When Ba2 O6 Os1 Pd1 in C2/m is calculated with r²SCAN, the formation energy is -1.88 eV per atom.

When BaYCuS3 in Cmcm is calculated with r²SCAN, the formation energy is -1.99 eV per atom.

We ran r²SCAN on Nb5Ru6Pd in Immm and found that its formation energy is -0.27 eV per atom.

We ran r²SCAN on Hf2FeNiIr2Al2 in P-4m2 and found that its formation energy is -0.79 eV per atom.

When Cu1 Pd1 Pt14 in Amm2 is calculated with r²SCAN, the formation energy is -0.01 eV per atom.

We ran r²SCAN on ekanite (Ca2ThSi8O20) and found that its formation energy is -3.22 eV per atom.

We ran r²SCAN on Ba2Sr9Ca in P4/mmm and found that its formation energy is 0.01 eV per atom.

When Y2GeS5 in P21/c is calculated with r²SCAN, the formation energy is -1.61 eV per atom.

When Ag1 Mg3 Sn2 in P4/mmm is calculated with r²SCAN, the formation energy is -0.10 eV per atom.

When Hf1 Ni1 Pt1 Zn1 in I-4m2 is calculated with r²SCAN, the formation energy is -0.69 eV per atom.

We ran r²SCAN+U on Co1 O6 Pt1 Sb1 in P4_2nm and found that its formation energy is -1.22 eV per atom.

When Ni2 O15 V8 in C2/c is calculated with r²SCAN+U, the formation energy is -2.29 eV per atom.

We ran r²SCAN+rVV10 on Cs2 I6 In1 Yb1 in Fm-3m and found that its formation energy is -1.40 eV per atom.

We ran r²SCAN on NbP4O12 in C2/c and found that its formation energy is -2.33 eV per atom.

We ran r²SCAN on Mo1 Ta6 in C2/m and found that its formation energy is -0.07 eV per atom.

When Cr1 Nb2 Se4 Te2 in P1 is calculated with r²SCAN+rVV10, the formation energy is -0.73 eV per atom.

We ran r²SCAN on Ga3 La3 Rh1 Si2 in P-62m and found that its formation energy is -0.76 eV per atom.

When C22H28K2O14 in P-1 is calculated with r²SCAN+rVV10, the formation energy is -0.62 eV per atom.

We ran r²SCAN on CuInGa in Pmmm and found that its formation energy is -0.03 eV per atom.

When Ge1 N1 O1 Pu1 in Pmmn is calculated with r²SCAN, the formation energy is -1.39 eV per atom.

When B5 Ba3 Be2 H1 O13 in Cm is calculated with r²SCAN, the formation energy is -2.80 eV per atom.

We ran r²SCAN on Ni3 Zn5 in I4/mmm and found that its formation energy is -0.21 eV per atom.

We ran r²SCAN on As1 Ba2 Pd4 Sn3 in P-4m2 and found that its formation energy is -0.75 eV per atom.

We ran r²SCAN on La4AsN2 in Cmcm and found that its formation energy is -1.35 eV per atom.

When La2 Pd1 Si3 in Imm2 is calculated with r²SCAN, the formation energy is -0.94 eV per atom.

When Mg12In3Al in P4/mmm is calculated with r²SCAN, the formation energy is -0.08 eV per atom.

We ran r²SCAN+rVV10 on CaLa5Sb6 in C2/m and found that its formation energy is -1.41 eV per atom.

When Y5CoSe4 in I4/m is calculated with r²SCAN, the formation energy is -1.65 eV per atom.

When As1 Au1 Fr2 in Cmcm is calculated with r²SCAN+rVV10, the formation energy is -0.56 eV per atom.

When Pd6Ag3Ga in P21/m is calculated with r²SCAN, the formation energy is -0.23 eV per atom.

We ran r²SCAN on Mg1 Pa8 S17 in C2/m and found that its formation energy is -1.91 eV per atom.

We ran r²SCAN on Ge1 Nd1 Si1 in Imma and found that its formation energy is -0.65 eV per atom.